Q: What does DFT (r2SCAN) give for Al₄P₂BiSb (space group P4̄m2) (remark: doubtful)?
A: The hole mass (harmonic mean over directions) is 0.230 m_e.

Q: What does r2SCAN+D3(BJ) give for BaGaNbO₅ (space group C2/c)?
A: The hole mass (harmonic mean over directions) is 2.845 m_e.

Q: What does r2SCAN-L give for MgZn₃Se₄ (space group P4̄3m)?
A: The hole mass (harmonic mean over directions) is 0.342 m_e.

Q: What does AM05 give for MgCr₂SnO₆ (space group R3) (remark: doubtful)?
A: The hole mass (harmonic mean over directions) is 3.139 m_e.

Q: What does DFT (PBEsol) give for CsKGe2F6 (space group Pm) (remark: doubtful: two programs disagree under PBEsol)?
A: The hole mass (harmonic mean over directions) is 1.434 m_e.

Task: estimate the DFT (r2SCAN) result for Pb7SSe5Te (space group R3m) (remark: doubtful).
Answer: hole mass (harmonic mean over directions) 0.141 m_e

Task: estimate the BEEF-vdW result for BaPdBi2O6 (space group R3).
Answer: hole mass (harmonic mean over directions) 1.238 m_e

Q: What does DFT (PBEsol) give for Ti₂Pt₂PbSi (space group R3m)?
A: The hole mass (harmonic mean over directions) is 0.707 m_e, the shear modulus (Hill average) is 58.73 GPa, the Young's modulus (Hill average) is 156.0 GPa, the elastic constant C11 is 238.2 GPa and the elastic constant C12 is 114.1 GPa.

Q: What does DFT (r2SCAN) give for Ag₂HfCl₂Br₄ (space group C2/m)?
A: The hole mass (harmonic mean over directions) is 2.128 m_e.

Q: What does DFT (PBEsol) give for ScAgSe₂ (space group C2/m)?
A: The hole mass (harmonic mean over directions) is 0.287 m_e, the shear modulus (Hill average) is 23.20 GPa, the Young's modulus (Hill average) is 60.79 GPa, the highest zone-centre vibration of the computed cell is 258.1 cm⁻¹, the Poisson's ratio (Hill average) is 0.310 and the longitudinal speed of sound in a polycrystal is 3.828 km/s.

Q: What does DFT (r2SCAN) give for MgHg₂Zn₂Se₅ (space group Imm2)?
A: The hole mass (harmonic mean over directions) is 0.245 m_e.

Task: estimate the DFT (PBEsol) result for BaVSbO₆ (space group P312).
Answer: hole mass (harmonic mean over directions) 1.887 m_e, shear modulus (Hill average) 35.64 GPa, Young's modulus (Hill average) 94.97 GPa, elastic constant C11 200.2 GPa and elastic constant C12 112.1 GPa

Task: estimate the DFT (PBEsol) result for CsPbBiCl6 (space group P312) (remark: doubtful).
Answer: hole mass (harmonic mean over directions) 9.264 m_e

Q: What does DFT (PBEsol) give for BeZn₂CdTe₄ (space group P4̄2m)?
A: The hole mass (harmonic mean over directions) is 0.222 m_e, the shear modulus (Hill average) is 23.05 GPa, the Young's modulus (Hill average) is 59.94 GPa, the elastic constant C11 is 71.22 GPa and the elastic constant C12 is 40.06 GPa.

Q: What does DFT (r2SCAN) give for K₂Mg₂SbP (space group P4mm) (1 + 1 superlattice) (remark: doubtful)?
A: The hole mass (harmonic mean over directions) is 0.602 m_e.

Q: What does DFT (r2SCAN) give for Be₂Zn₂Te₃Se (space group Pm)?
A: The hole mass (harmonic mean over directions) is 0.358 m_e, the highest zone-centre vibration of the computed cell is 480.2 cm⁻¹ and the energy of mixing from BeZnTe2 and BeZnSe2 in the Pmc21 structure is 30.85 meV/atom.

Q: What does DFT (r2SCAN) give for AgPS3 (space group Immm) (remark: doubtful)?
A: The hole mass (harmonic mean over directions) is 1.189 m_e.

Q: What does LAK give for NaLi₃TiS₄ (space group P4̄3m)?
A: The hole mass (harmonic mean over directions) is 1.892 m_e.

Task: estimate the DFT (r2SCAN) result for LiO₄Cl (space group I4̄2m) (remark: doubtful).
Answer: hole mass (harmonic mean over directions) 4.446 m_e

Q: What does DFT (LDA) give for KRbTe (space group F4̄3m) (remark: doubtful)?
A: The hole mass (harmonic mean over directions) is 2.321 m_e.

Task: estimate the HLE16 result for Al₂S₂Se (space group Imm2).
Answer: hole mass (harmonic mean over directions) 1.160 m_e

Task: estimate the WC result for AuBiS₂ (space group R3̄m).
Answer: hole mass (harmonic mean over directions) 0.581 m_e

Task: estimate the rev-vdW-DF2 result for InWN3 (space group P21/m).
Answer: hole mass (harmonic mean over directions) 1.710 m_e

Q: What does DFT (r2SCAN) give for Ba₄Cd₂BiAsSb₂ (space group Pm)?
A: The hole mass (harmonic mean over directions) is 0.359 m_e.